r2SCAN gives the (120) facet of CdBe3Se4 in Pmn21, orthorhombic a surface energy of 0.40 J/m².
r2SCAN gives Li2CuTaTe4 in P-42m, tetragonal a volume of 32.5 Å³ per atom.
PBEsol predicts that Ni2TiTe2 in P-3m1, trigonal has a volume of 19.9 Å³ per atom.
r2SCAN gives LiY3O3N in Pm-3m, cubic a width of the clear window above the lowest plasmon of 0.10 eV, a width of the hyperbolic range of photon energy of 0.00 eV, a chroma C* of 44, a lightness L* of 44, a redness a* of -15 and a yellowness b* of 42.